According to rev-vdW-DF2, the reaction SiClI2* → SiI2* + Cl* on Si-terminated tetragonal MoSi2(112) (remark: the saddle is mainly another motion than the bond's breaking) has a Cl–Si distance in the transition state, breaking bond of 2.28 Å, an imaginary frequency of the transition state (magnitude, rigid slab) of 1 cm^-1, a net Bader charge of the adsorbate at the transition state of -0.43 e and a ZPE correction to E_a,fwd of -0.01 eV.

At the rev-vdW-DF2 level, dissociation of adsorbed SiClI2 into SiI2* and Cl* on Si-terminated Mo3Si(110) shows a Cl–Si distance in the transition state, breaking bond of 3.10 Å, an imaginary frequency of the transition state (magnitude, rigid slab) of 95 cm^-1, a net Bader charge of the adsorbate at the transition state of -0.58 e and a ZPE correction to E_a,fwd of -0.01 eV.

At the rev-vdW-DF2 level, SiCl2I2_ads → SiClI2_ads + Cl_ads on silicon-terminated TiSi2(111) with the C54 structure shows a Cl–Si distance in the transition state, breaking bond of 2.28 Å, an imaginary frequency of the transition state (magnitude, rigid slab) of 84 cm^-1, a net Bader charge of the adsorbate at the transition state of -0.38 e and a ZPE correction to E_a,fwd of -0.03 eV.

According to rev-vdW-DF2, SiH2Cl2(ads) → SiH2Cl(ads) + Cl(ads) on HfSi(210) (Si termination, b < c < a setting) (remark: it probably has a faster way to split) has a Cl–Si distance in the transition state, breaking bond of 2.64 Å, an imaginary frequency of the transition state (magnitude, rigid slab) of 139 cm^-1, a net Bader charge of the adsorbate at the transition state of -0.96 e and a ZPE correction to E_a,fwd of -0.02 eV.

According to rev-vdW-DF2, SiHCl2(ads) → SiHCl(ads) + Cl(ads) on TiSi(210) (Si termination, b < c < a setting) has a Cl–Si distance in the transition state, breaking bond of 2.80 Å, an imaginary frequency of the transition state (magnitude, rigid slab) of 137 cm^-1, a net Bader charge of the adsorbate at the transition state of -0.86 e and a ZPE correction to E_a,fwd of -0.02 eV.

At the rev-vdW-DF2 level, the reaction SiCl2* → SiCl* + Cl* on Mo(110) (remark: further bonds break past the saddle) shows a Cl–Si distance in the transition state, breaking bond of 2.40 Å, an imaginary frequency of the transition state (magnitude, rigid slab) of 59 cm^-1, a net Bader charge of the adsorbate at the transition state of -0.74 e and a ZPE correction to E_a,fwd of -0.01 eV.

According to rev-vdW-DF2, *SiCl3 → *SiCl2 + *Cl over Rh(111) has a Cl–Si distance in the transition state, breaking bond of 2.39 Å, an imaginary frequency of the transition state (magnitude, rigid slab) of 60 cm^-1, a net Bader charge of the adsorbate at the transition state of 0.12 e and a ZPE correction to E_a,fwd of -0.01 eV.

According to rev-vdW-DF2, *SiCl2 → *SiCl + *Cl over Ru(0001) has a Cl–Si distance in the transition state, breaking bond of 2.55 Å, an imaginary frequency of the transition state (magnitude, rigid slab) of 106 cm^-1, a net Bader charge of the adsorbate at the transition state of 0.02 e and a ZPE correction to E_a,fwd of -0.01 eV.

According to rev-vdW-DF2, the reaction SiH2Cl2(a) → SiH2Cl(a) + Cl(a) on δ-Ni2Si(100), Ni termination, b < a < c axis convention (remark: it probably has a faster way to split) has a Cl–Si distance in the transition state, breaking bond of 2.90 Å, an imaginary frequency of the transition state (magnitude, rigid slab) of 133 cm^-1, a net Bader charge of the adsorbate at the transition state of -0.21 e and a ZPE correction to E_a,fwd of -0.03 eV.

At the rev-vdW-DF2 level, the reaction SiClI* → SiI* + Cl* on Si-terminated TaSi2(10-12) shows a Cl–Si distance in the transition state, breaking bond of 2.75 Å, an imaginary frequency of the transition state (magnitude, rigid slab) of 146 cm^-1, a net Bader charge of the adsorbate at the transition state of -0.59 e and a ZPE correction to E_a,fwd of -0.01 eV.

At the rev-vdW-DF2 level, the reaction SiClI2* → SiI2* + Cl* on Si-terminated CoSi2(111) shows a Cl–Si distance in the transition state, breaking bond of 2.80 Å, an imaginary frequency of the transition state (magnitude, rigid slab) of 80 cm^-1, a net Bader charge of the adsorbate at the transition state of -0.45 e and a ZPE correction to E_a,fwd of -0.01 eV.

At the rev-vdW-DF2 level, dissociation of adsorbed SiH2Cl2 into SiH2Cl* and Cl* on Si-terminated Mo5Si3(110) (remark: it probably has a faster way to split) shows a Cl–Si distance in the transition state, breaking bond of 2.88 Å, an imaginary frequency of the transition state (magnitude, rigid slab) of 154 cm^-1, a net Bader charge of the adsorbate at the transition state of -0.79 e and a ZPE correction to E_a,fwd of -0.03 eV.